Simulation summary

wurtzite HgS, uniaxial strain ε = -2.4% along [11-20]; DFT (PBE); total energy per atom referenced to zero strain 2.117 meV per atom; stress along the uniaxial loading direction (positive for tension) -1.033 GPa
In3AlP2As2 in Cm, No. 8, (001) in-plane biaxial strain of +2%; PET-OMat-S (machine-learned potential); total energy per atom referenced to zero strain 6.449 meV per atom; mean in-plane normal stress in the tension-positive convention 1.925 GPa
TiZr2S6, nanosheet, ΔL/L0 = +2.4% along the in-plane direction orthogonal to a shortest lattice vector, other dimensions clamped; DFT (PBEsol); total energy per atom referenced to zero strain 4.984 meV per atom; uniaxial stress as force per unit width (positive for tension) 1.800 N/m
SnO in Pmn21, +2.4% biaxial strain in the (010) plane, other dimensions held; rVV10; total energy per atom referenced to zero strain 4.755 meV per atom; mean in-plane normal stress in the tension-positive convention 1.503 GPa